Simulation summary

monoclinic HfO2 (P21/c), interstitial B, net spin 0 μB at charge +3 and 1 μB at charge +2, in a metastable form at charge +3 / r²SCAN (remark: one charge is never the lowest (negative U); the host also self-traps holes; such energies were too low in their lab check) / vertical photoluminescence energy for hole capture at charge +2 1.33 eV